Computed values

crystal  functional  remark  activation barrier from the separately adsorbed reactants [eV]
Mo(CH3)F4* + H* → MoF4* + CH4* step on the (110) surface of Mo  rev-vdW-DF2  this method missed its lab check; only an estimate, as no saddle converged  1.18
CCHCCH2O* + O* → CCHCCHO* + OH* step on the (10-11) surface of Ru  RPBE//rev-vdW-DF2  -  1.71